AlGaIn₂Sb₂P₂ in P1
functional: optB86b-vdW
calculated energy gap: 0.53 eV

Zn₄S₃O in P-43m
functional: PBEsol
Γ-point frequency of the computational cell's topmost phonon branch: 393.9 cm^-1
ΔE_mix vs. F-43m ZnS and F-43m ZnO: 70.03 meV per atom

CaSrRbO₆I in R3
functional: r2SCAN+D4
remark: doubtful
hole eff. mass (directional harmonic avg.): 3.389 m_0

In2GeTe in I-42d, +1.6% biaxial strain in the (001) plane, other dimensions held
functional: r2SCAN
energy difference ΔE with respect to the unstrained lattice: 4.811 meV per atom
mean in-plane stress σ∥ (positive = tensile): 1.402 GPa